Simulation summary

* a-Nb-Ge (22 at.% Ge, balance Nb): r2SCAN meta-GGA (remark: a learned potential made the glass) harmonic heat capacity (100 K) 0.179 J/(g K), harmonic heat capacity (150 K) 0.226 J/(g K), harmonic heat capacity (200 K) 0.248 J/(g K), harmonic heat capacity (250 K) 0.259 J/(g K), harmonic heat capacity (300 K) 0.266 J/(g K), harmonic heat capacity (400 K) 0.273 J/(g K)
* non-crystalline (Si0.56Ge0.44)O2: r2SCAN+rVV10 (remark: a learned potential made the glass; the cells have voids) harmonic heat capacity (500 K) 0.761 J/(g K), harmonic heat capacity (600 K) 0.805 J/(g K)
* amorphous Hf41Ta37Ge22 oxide: r2SCAN+rVV10 (remark: a learned potential made the glass) harmonic heat capacity (500 K) 0.365 J/(g K), harmonic heat capacity (600 K) 0.379 J/(g K)
* amorphous Sn73Ga17In10 oxide: r2SCAN+rVV10 (remark: a learned potential made the glass) harmonic heat capacity (100 K) 0.160 J/(g K), harmonic heat capacity (150 K) 0.240 J/(g K), harmonic heat capacity (200 K) 0.303 J/(g K), harmonic heat capacity (250 K) 0.350 J/(g K), harmonic heat capacity (300 K) 0.385 J/(g K), harmonic heat capacity (400 K) 0.430 J/(g K)
* a-Co-P-B (24 at.% P and 10 at.% B, balance Co): r2SCAN meta-GGA (remark: a learned potential made the glass) harmonic heat capacity (100 K) 0.223 J/(g K), harmonic heat capacity (150 K) 0.325 J/(g K), harmonic heat capacity (200 K) 0.388 J/(g K), harmonic heat capacity (250 K) 0.427 J/(g K), harmonic heat capacity (300 K) 0.452 J/(g K), harmonic heat capacity (400 K) 0.481 J/(g K)
* amorphous Al0.73La0.27O0.644N0.571: r2SCAN+rVV10 (remark: a learned potential made the glass) harmonic heat capacity (100 K) 0.182 J/(g K), harmonic heat capacity (150 K) 0.288 J/(g K), harmonic heat capacity (200 K) 0.378 J/(g K), harmonic heat capacity (250 K) 0.451 J/(g K), harmonic heat capacity (300 K) 0.507 J/(g K), harmonic heat capacity (400 K) 0.583 J/(g K)
* non-crystalline Ta-Pb-O (cation ratio Ta:Pb = 58:42): r2SCAN+rVV10 (remark: a learned potential made the glass) harmonic heat capacity (100 K) 0.131 J/(g K), harmonic heat capacity (150 K) 0.175 J/(g K), harmonic heat capacity (200 K) 0.209 J/(g K), harmonic heat capacity (250 K) 0.234 J/(g K), harmonic heat capacity (300 K) 0.253 J/(g K), harmonic heat capacity (400 K) 0.277 J/(g K)
* amorphous Si57B33Al10 oxynitride with 16% N: r2SCAN+rVV10 (remark: a learned potential made the glass; the cells have voids) harmonic heat capacity (500 K) 1.04 J/(g K), harmonic heat capacity (600 K) 1.12 J/(g K)